Within r2SCAN meta-GGA, Ar in an interstitial position in tetragonal TiAl (P4/mmm) (argon in its most stable position, adjacent to 1 Al and 4 Ti, with off-site displacement of host Al) (remark: run without spin, though r2SCAN would give the crystal moments) is found to have a shortest Ar-Al distance of 2.25 Å, a shortest Ar-Ti distance of 2.36 Å and a distance of Ar from the nearest ideal Al site (a vacated one) of 1.20 Å.
Within r2SCAN meta-GGA, one Ar atom captured by the Co monovacancy in cubic CoAl (Pm-3m) (Ar adjacent to 8 Al and 6 Co) (remark: run without spin, though r2SCAN would give the crystal moments) is found to have a shortest Ar-Al distance of 2.57 Å, a shortest Ar-Co distance of 2.90 Å and a distance of Ar from the nearest ideal Co site (a vacated one) of 0.00 Å.